transition-state theory on rev-vdW-DF2//r2SCAN+rVV10 gives the reaction [C4H9S]* + ZrCl4 → Cl* + [C4H9S]ZrCl3 at a full inhibitor layer of butanethiol (bound by BuSH + OH* → C4H9S* + H2O; 3.3 per nm²), less one molecule per cell, on amorphous HfO2 surface with an OH density of 6.7 nm⁻² (lateral cell area 1.19 nm², under 10 Pa of gas) (remark: not checked against measurements; from a constrained structure, not a true saddle; one patch of a glass that a learned potential made; the separated products may be too high; with estimated vibrations) a log10(r_net / s⁻¹) per site at 150 °C, competing reactions neglected of -1.7, a log10(r_net / s⁻¹) per site at 250 °C, competing reactions neglected of 2.1 and a log10(r_net / s⁻¹) per site at 350 °C, competing reactions neglected of 2.9.

transition-state theory on optB88-vdW//r2SCAN+rVV10 predicts that the reaction Ru(tmm)(CO)3 → C7H5O3Ru* + H* (by C-H scission; Ru(tmm)(CO)3 = tricarbonyl(trimethylenemethane)ruthenium) at a full inhibitor layer of imidazole (bound by imidazole → C3H3N2* + ½ H2; 4.4 per nm²), less one molecule per cell, on bare Ru(0001) surface (lateral cell area 1.57 nm², under 10 Pa of gas) (remark: not checked against measurements; assumes that the H is carried off; the top may be a constrained point on the way into the layer; with estimated vibrations) has a log10(r_net / s⁻¹) per site at 150 °C, competing reactions neglected of -0.5, a log10(r_net / s⁻¹) per site at 250 °C, competing reactions neglected of -0.7 and a log10(r_net / s⁻¹) per site at 350 °C, competing reactions neglected of -0.7.

transition-state theory on rev-vdW-DF2//r2SCAN+rVV10 predicts that the reaction O-H* + Ta(NtBu)(NMe2)3 → O-Ta(NHtBu)(NMe2)3* (Ta(NtBu)(NMe2)3 = (tert-butylimido)tris(dimethylamido)tantalum) at a full inhibitor layer of (dimethylamino)trimethylsilane (bound by SiMe3(NMe2) + H* → SiC3H9* + C2H7N; 2.8 per nm²) on amorphous SiO2 surface with an OH density of 4.1 nm⁻² (lateral cell area 1.45 nm², under 10 Pa of gas) (remark: not checked against measurements; one patch of a glass that a learned potential made; the product can fall back, so it assumes a further step that takes 1 s; the slab has a lower form; with estimated vibrations) has a log10(r_net / s⁻¹) per site at 150 °C, competing reactions neglected of -36.5, a log10(r_net / s⁻¹) per site at 250 °C, competing reactions neglected of -32.8 and a log10(r_net / s⁻¹) per site at 350 °C, competing reactions neglected of -30.3.

transition-state theory on r2SCAN+rVV10 predicts that the reaction Ru(EtCp)2 → C14H17Ru* + H* (by C-H scission, on the surface's metal atoms; Ru(EtCp)2 = bis(ethylcyclopentadienyl)ruthenium) at a full inhibitor layer of p-toluidine (bound by toluidine → C7H8N* + ½ H2; 5.6 per nm²), less one molecule per cell, on pristine (100) surface of TiN (lateral cell area 1.78 nm², under 10 Pa of gas) (remark: not checked against measurements; from a constrained structure, not a true saddle; the final products' energy is unknown; with estimated vibrations) has a log10(r_net / s⁻¹) per site at 150 °C, competing reactions neglected of -41.1, a log10(r_net / s⁻¹) per site at 250 °C, competing reactions neglected of -33.4 and a log10(r_net / s⁻¹) per site at 350 °C, competing reactions neglected of -28.2.

transition-state theory on rev-vdW-DF2//r2SCAN+rVV10 gives the reaction [C2H6N]* + AlMe3 → Me* + [C2H6N]AlMe2 (AlMe3 = trimethylaluminium) at a full inhibitor layer of bis(dimethylamino)dimethylsilane (bound by SiMe2(NMe2)2 → SiC4H12N* + C2H6N*; 1.3 per nm²) on bare W(110) (1.48 nm² cell, gas at 10 Pa) (remark: not checked against measurements; from a constrained structure, not a true saddle; the top may be a constrained point on the way into the layer; with estimated vibrations) a log10(r_net / s⁻¹) per site at 150 °C, competing reactions neglected of -2.2, a log10(r_net / s⁻¹) per site at 250 °C, competing reactions neglected of -2.2 and a log10(r_net / s⁻¹) per site at 350 °C, competing reactions neglected of -2.1.

transition-state theory on optB88-vdW//r2SCAN+rVV10 predicts that the reaction [C5H7O2]* + Ru(chd)(CO)3 → [C5H7O2]Ru(chd)(CO)2* + CO (Ru(chd)(CO)3 = tricarbonyl(1,3-cyclohexadiene)ruthenium) at a full inhibitor layer of acetylacetone (enol) (bound by Hacac → C5H7O2* + ½ H2; 2.7 per nm²), less one molecule per cell, on bare Cu(111) surface (lateral cell area 1.48 nm², under 10 Pa of gas) (remark: not checked against measurements; from a constrained structure, not a true saddle; with estimated vibrations) has a log10(r_net / s⁻¹) per site at 150 °C, competing reactions neglected of -6.8, a log10(r_net / s⁻¹) per site at 250 °C, competing reactions neglected of -5.3 and a log10(r_net / s⁻¹) per site at 350 °C, competing reactions neglected of -4.4.